r²SCAN run on Ir2MnAl [P4/mmm] (remark: metallic, and in good metals electrons carry most of the heat) finished: bulk-to-shear modulus ratio = 2.05, compressional wave velocity = 5.20 km/s, transverse wave speed c_T = 2.83 km/s, mean sound speed = 3.15 km/s, characteristic Debye temperature Θ = 392 K, κ_L,min = 1.1 W m-1 K-1
r2SCAN+rVV10 run on ZrTaTe₄ [P3̄m1, no. 164] (remark: metallic, and in good metals electrons carry most of the heat) finished: bulk-to-shear modulus ratio = 1.37, compressional wave velocity = 2.85 km/s, transverse wave speed c_T = 1.73 km/s, mean sound speed = 1.91 km/s, characteristic Debye temperature Θ = 186 K, κ_L,min = 0.37 W m-1 K-1
r2SCAN+U run on Ba₃MgMo₂O₉ [C2, no. 5] finished: bulk-to-shear modulus ratio = 1.66, compressional wave velocity = 6.15 km/s, transverse wave speed c_T = 3.56 km/s, mean sound speed = 3.95 km/s, characteristic Debye temperature Θ = 494 K, κ_L,min = 1.3 W m-1 K-1
r²SCAN run on K₄Be₃O₅ [C2/c, no. 15] finished: bulk-to-shear modulus ratio = 1.90, compressional wave velocity = 5.97 km/s, transverse wave speed c_T = 3.32 km/s, mean sound speed = 3.70 km/s, characteristic Debye temperature Θ = 450 K, κ_L,min = 1.2 W m-1 K-1
r²SCAN run on VMnB2 [Amm2] (remark: metallic, and in good metals electrons carry most of the heat) finished: bulk-to-shear modulus ratio = 1.11, compressional wave velocity = 9.19 km/s, transverse wave speed c_T = 5.88 km/s, mean sound speed = 6.46 km/s, characteristic Debye temperature Θ = 932 K, κ_L,min = 2.7 W m-1 K-1
r²SCAN run on Mo₄Cr [I4/m, no. 87] (remark: metallic, and in good metals electrons carry most of the heat) finished: bulk-to-shear modulus ratio = 1.89, compressional wave velocity = 6.31 km/s, transverse wave speed c_T = 3.51 km/s, mean sound speed = 3.91 km/s, characteristic Debye temperature Θ = 472 K, κ_L,min = 1.2 W m-1 K-1
r²SCAN run on SmMgGa [P6̄2m, no. 189] (remark: metallic, and in good metals electrons carry most of the heat) finished: bulk-to-shear modulus ratio = 1.29, compressional wave velocity = 4.67 km/s, transverse wave speed c_T = 2.88 km/s, mean sound speed = 3.18 km/s, characteristic Debye temperature Θ = 331 K, κ_L,min = 0.71 W m-1 K-1
r²SCAN run on Ba2AuAl2 [C2/c] (remark: metallic, and in good metals electrons carry most of the heat) finished: bulk-to-shear modulus ratio = 2.36, compressional wave velocity = 2.96 km/s, transverse wave speed c_T = 1.54 km/s, mean sound speed = 1.72 km/s, characteristic Debye temperature Θ = 163 K, κ_L,min = 0.34 W m-1 K-1
r2SCAN+rVV10 run on C16H4N4Cl4 [P-1] finished: bulk-to-shear modulus ratio = 1.93, compressional wave velocity = 3.67 km/s, transverse wave speed c_T = 2.03 km/s, mean sound speed = 2.26 km/s, characteristic Debye temperature Θ = 292 K, κ_L,min = 0.81 W m-1 K-1
r²SCAN run on Sr₅Ga₂Sb [I4/mcm, no. 140] (remark: metallic, and in good metals electrons carry most of the heat) finished: bulk-to-shear modulus ratio = 1.53, compressional wave velocity = 3.61 km/s, transverse wave speed c_T = 2.14 km/s, mean sound speed = 2.37 km/s, characteristic Debye temperature Θ = 215 K, κ_L,min = 0.41 W m-1 K-1
r2SCAN+rVV10 run on KSrHgBi [F4̄3m, no. 216] finished: bulk-to-shear modulus ratio = 1.44, compressional wave velocity = 2.80 km/s, transverse wave speed c_T = 1.68 km/s, mean sound speed = 1.86 km/s, characteristic Debye temperature Θ = 172 K, κ_L,min = 0.33 W m-1 K-1
r2SCAN+U run on SrCuNiF6 [C2] finished: bulk-to-shear modulus ratio = 2.95, compressional wave velocity = 4.95 km/s, transverse wave speed c_T = 2.39 km/s, mean sound speed = 2.69 km/s, characteristic Debye temperature Θ = 332 K, κ_L,min = 0.93 W m-1 K-1
r²SCAN run on La₂Pd₆AuB [C2/m, no. 12] (remark: metallic, and in good metals electrons carry most of the heat) finished: bulk-to-shear modulus ratio = 3.80, compressional wave velocity = 3.79 km/s, transverse wave speed c_T = 1.67 km/s, mean sound speed = 1.89 km/s, characteristic Debye temperature Θ = 210 K, κ_L,min = 0.56 W m-1 K-1
r²SCAN run on Y₈AsP₄S₃ [R3̄m, no. 166] (remark: metallic, and in good metals electrons carry most of the heat) finished: bulk-to-shear modulus ratio = 1.45, compressional wave velocity = 6.15 km/s, transverse wave speed c_T = 3.69 km/s, mean sound speed = 4.08 km/s, characteristic Debye temperature Θ = 430 K, κ_L,min = 0.94 W m-1 K-1
r²SCAN run on DyGa [Cmcm] (remark: metallic, and in good metals electrons carry most of the heat) finished: bulk-to-shear modulus ratio = 1.54, compressional wave velocity = 4.11 km/s, transverse wave speed c_T = 2.42 km/s, mean sound speed = 2.69 km/s, characteristic Debye temperature Θ = 279 K, κ_L,min = 0.61 W m-1 K-1
r2SCAN+rVV10 run on Cs₂PdI₂Cl₄ [I4/mmm, no. 139] finished: bulk-to-shear modulus ratio = 1.85, compressional wave velocity = 2.79 km/s, transverse wave speed c_T = 1.56 km/s, mean sound speed = 1.74 km/s, characteristic Debye temperature Θ = 163 K, κ_L,min = 0.33 W m-1 K-1
r2SCAN+U run on Mg₂CrSbO₆ [P2₁/m, no. 11] finished: bulk-to-shear modulus ratio = 1.84, compressional wave velocity = 7.85 km/s, transverse wave speed c_T = 4.41 km/s, mean sound speed = 4.90 km/s, characteristic Debye temperature Θ = 674 K, κ_L,min = 2.0 W m-1 K-1
r²SCAN run on Ta₃Cr₈Ga [P3m1, no. 156] (remark: metallic, and in good metals electrons carry most of the heat) finished: bulk-to-shear modulus ratio = 2.68, compressional wave velocity = 5.85 km/s, transverse wave speed c_T = 2.92 km/s, mean sound speed = 3.28 km/s, characteristic Debye temperature Θ = 411 K, κ_L,min = 1.2 W m-1 K-1
r²SCAN run on BaZrZn4 [P6/mmm] (remark: metallic, and in good metals electrons carry most of the heat) finished: bulk-to-shear modulus ratio = 2.05, compressional wave velocity = 4.04 km/s, transverse wave speed c_T = 2.19 km/s, mean sound speed = 2.45 km/s, characteristic Debye temperature Θ = 259 K, κ_L,min = 0.59 W m-1 K-1
r2SCAN+rVV10 run on Sn₄Se₃S [Pm, no. 6] finished: bulk-to-shear modulus ratio = 1.54, compressional wave velocity = 3.16 km/s, transverse wave speed c_T = 1.86 km/s, mean sound speed = 2.06 km/s, characteristic Debye temperature Θ = 206 K, κ_L,min = 0.43 W m-1 K-1
r²SCAN run on ScMn6AlGe5 [P-6m2] (remark: metallic, and in good metals electrons carry most of the heat) finished: bulk-to-shear modulus ratio = 1.22, compressional wave velocity = 5.63 km/s, transverse wave speed c_T = 3.52 km/s, mean sound speed = 3.88 km/s, characteristic Debye temperature Θ = 472 K, κ_L,min = 1.2 W m-1 K-1
r²SCAN run on TiNb₂Ga₂ [P4/mbm, no. 127] (remark: metallic, and in good metals electrons carry most of the heat) finished: bulk-to-shear modulus ratio = 1.54, compressional wave velocity = 6.38 km/s, transverse wave speed c_T = 3.76 km/s, mean sound speed = 4.17 km/s, characteristic Debye temperature Θ = 486 K, κ_L,min = 1.2 W m-1 K-1
r2SCAN+rVV10 run on BaSrSn₂Se₄ [P2/m, no. 10] finished: bulk-to-shear modulus ratio = 1.87, compressional wave velocity = 3.95 km/s, transverse wave speed c_T = 2.21 km/s, mean sound speed = 2.46 km/s, characteristic Debye temperature Θ = 235 K, κ_L,min = 0.48 W m-1 K-1
r²SCAN run on Sr₂YAlS₅ [Cmc2₁, no. 36] finished: bulk-to-shear modulus ratio = 1.81, compressional wave velocity = 4.94 km/s, transverse wave speed c_T = 2.79 km/s, mean sound speed = 3.10 km/s, characteristic Debye temperature Θ = 320 K, κ_L,min = 0.70 W m-1 K-1